Na2MgSn [P63/mmc] by r2SCAN meta-GGA → highest phonon frequency 256 cm-1, highest longitudinal phonon frequency at gamma 254 cm-1, mean phonon frequency 138 cm-1, Debye temperature of the mean phonon frequency 265 K, widest phonon gap 47 cm-1, zero point energy 25.7 meV/atom
Ba2CaCu3F14 [C2/c] by r2SCAN meta-GGA → highest phonon frequency 563 cm-1, highest longitudinal phonon frequency at gamma 562 cm-1, mean phonon frequency 258 cm-1, Debye temperature of the mean phonon frequency 494 K, widest phonon gap 12 cm-1, zero point energy 47.9 meV/atom